Calculated properties

| Crystal | Space group | System | Functional | Result | experimental value |
|---|---|---|---|---|---|
| TaTi2VSi4 | Pmm2 | at 16 GPa | PET-MAD-S 1.6 (machine-learned potential) | cell volume per atom 13.0 Å³ per atom | - |
| orthorhombic Sc2YN3 | Immm, orthorhombic | - | PET-OMat-S (machine-learned potential) | bulk modulus 174 GPa | - |
| monoclinic GeSiN2O | Cc, monoclinic | - | DFT (LDA) | electron effective mass 0.47 m0 | - |
| anatase-type tin dioxide | I41/amd, tetragonal | 9 GPa | DFT-PBEsol | mass per unit volume 6.385 g/cc | SnO2 (cassiterite, P42/mnm) at ambient pressure: density 6.993 g/cm³ |
| rhombohedral PtTe | R-3m, rhombohedral | - | PBE+D3(BJ) | unit-cell edge length a 3.965 Å; lattice parameter c 19.67 Å; mass per unit volume 12.01 g/cc; mean NN distance 2.604 Å | a = 3.963, c = 19.983 Å (ZrCl type, monoclinic structure described in idealised rhombohedral symmetry, hexagonal axes) |
| tetragonal ordered Ba0.5Sr0.5TiO3 | P4/mmm, tetragonal | - | DFT-PBE | E_form -3.34 eV per atom | - |
| trigonal RuWCrN3 | P3m1, trigonal | - | DFT-r2SCAN | calculated band gap 0.00 eV | - |
| trigonal VMnAlC | P-3m1, trigonal | P3m1 configuration, 0% heteroatomic pairs | DFT-PBE | mass per unit volume 5.133 g/cc; mean NN distance 2.169 Å | - |